Calculated properties

Q: What does RPBE give for Zr migration in bulk Mo (remark: the same calculation in r2SCAN missed its lab check)?
A: The substitutional zirconium energy relative to the most stable zirconium state there is 0.00 eV and the E(Zr_Mo + V_Mo pair) − E(most stable Zr state there) is 2.60 eV.

Task: estimate the DFT-r2SCAN result for Zr diffusion along the Cu(111)/Ta-terminated WC-type TaN(0001) coincidence interface (matched at 4:3 surface cells, rotated by 30°, TaN strained by -0.6% and -0.6%) (remark: this method missed its lab check; an idealized interface).
Answer: substitutional zirconium energy relative to the most stable zirconium state there 0.00 eV and E(Zr_Cu + V_Cu pair) − E(most stable Zr state there) 0.11 eV